Calculated properties

InAlO3 in R3, +0.75% (0001) biaxial strain; LDA (remark: doubtful); mh* (harmonic average over directions): 2.708 m0
RbOs2C6 in Fd-3m; MACE-MPA-0 (machine-learned potential); frequency of the lowest Γ-point optical mode (negative values denote imaginary frequencies): -97.41 1/cm
K3Cd2Cl7 in I4/mmm; PBE+D3; computed electronic band gap: 2.49 eV
CuP2 (copper diphosphide) in P21/c, uniaxial [010] strain of +2.4%, laterally clamped; LDA (remark: doubtful); mh* (harmonic average over directions): 0.407 m0